Computed values

| Crystal | Symmetry | Method | D(E) averaged from about 0.4 eV below to about 0.4 eV above E_F [states/eV per atom] |
|---|---|---|---|
| cubic Ir₄Cu₃O₁₂ | Im3̄, #204 | DFT (PBEsol) | 0.775 |